DFT results

hydroxylated α-cristobalite SiO2(101) (single silanols, 4.9 OH/nm²), band of the Ru-O stretch of OH bonded to Ru (mixed with the Ru-O stretch of O bonded to Ru and Si; one mode per cell) at the reacting site after the step O-Ru(C5H5)* + H2O + H2O → O-Ru(OH)* + CpH + H2O (earlier: RuCp2 binds at O-H and loses Cp as CpH), 1.6 nm² surface cell by GGA-PBEsol (remark: the product may have lower forms) → mean internuclear distance r of the bonds taking part in the stretch 1.941 angstrom